When Ca4Re25 (space group I-43m) is calculated with DFT-r2SCAN, the shear modulus is 103 GPa and the Young's modulus is 274 GPa.
When monoclinic Zn3InAl5Se12 (space group C2, No. 5) is calculated with r2SCAN+rVV10, the shear modulus is 26 GPa and the Young's modulus is 66 GPa.
When orthorhombic ScGa3O6 (space group Pna21, No. 33) is calculated with DFT-r2SCAN, the shear modulus is 55 GPa and the Young's modulus is 147 GPa.
When TiB3O6 (space group C2/c) is calculated with DFT-r2SCAN, the shear modulus is 61 GPa and the Young's modulus is 158 GPa.
We ran DFT-r2SCAN on Co5Ni3 (space group Cmmm) and found that its shear modulus is 73 GPa and its Young's modulus is 197 GPa.
We ran DFT-r2SCAN on C15 ScAl2 (space group Fd-3m) and found that its shear modulus is 80 GPa and its Young's modulus is 187 GPa.
When tetragonal CaPbMg14Te16 (space group P-4m2, No. 115) is calculated with DFT-r2SCAN, the shear modulus is 9 GPa and the Young's modulus is 25 GPa.
When Ag3Al5S9 (space group Cc) is calculated with r2SCAN+rVV10, the shear modulus is 21 GPa and the Young's modulus is 55 GPa.
We ran DFT-r2SCAN on trigonal SrVTeO6 (space group P312, No. 149) and found that its shear modulus is 44 GPa and its Young's modulus is 117 GPa.
We ran r2SCAN+rVV10 on rhombohedral Cs2Ba4Ag2Au21 (space group R-3m, No. 166) and found that its shear modulus is 14 GPa and its Young's modulus is 39 GPa.
When hexagonal ZnTa4S8 (space group P63/mmc, No. 194) is calculated with DFT-r2SCAN, the shear modulus is 47 GPa and the Young's modulus is 117 GPa.
We ran r2SCAN+rVV10 on rhombohedral LiLa2FeO6 (space group R-3, No. 148) and found that its shear modulus is 64 GPa and its Young's modulus is 166 GPa.
When La2AlRuO6 (space group P21/c) is calculated with DFT-r2SCAN, the shear modulus is 67 GPa and the Young's modulus is 179 GPa.
We ran r2SCAN+rVV10 on LiY2AgTe4 (space group P-4) and found that its shear modulus is 22 GPa and its Young's modulus is 57 GPa.
When orthorhombic NiCoTaTe2 (space group Pnma, No. 62) is calculated with r2SCAN+rVV10, the shear modulus is 27 GPa and the Young's modulus is 68 GPa.
When rhombohedral BaThP2 (space group R-3m, No. 166) is calculated with DFT-r2SCAN, the shear modulus is 41 GPa and the Young's modulus is 101 GPa.